Calculated properties

Compound & System & Theory & Remark & lg of the hydroxylated Si/SiO$_2$ uptake rate ratio at 150 °C & lg of the hydroxylated Si/SiO$_2$ uptake rate ratio at 250 °C & lg of the hydroxylated Si/SiO$_2$ uptake rate ratio at 350 °C \\
\hline
Si(100)(2×1) with each dimer carrying one OH and one H, the OH all on one side of the dimer row, vs. amorphous SiO$_2$ with 4.1 OH/nm² & initial uptake of bis(cyclopentadienyl)ruthenium with no inhibitor, gas-phase precursor at a pressure of 10 Pa & transition-state theory on ωB97M-V//r²SCAN+rVV10 (no better than guessing on published processes) & r2SCAN+rVV10 missed its lab check on sticking probabilities; first steps on ideal surfaces, not a film's selectivity; one patch of a glass that a learned potential made; the slab has a lower form; this approach missed its lab check on selectivity; uptake on hydroxylated Si may be too high & -6.4 & -5.8 & -5.5 \\